{"formula": "1T-silicon ditelluride", "sg": "No. 164", "case": "+2% axial strain along [11-20] at fixed cross-section", "xc": "rVV10", "lowest optical phonon at the zone centre (negative if imaginary) [cm⁻¹]": 74.51}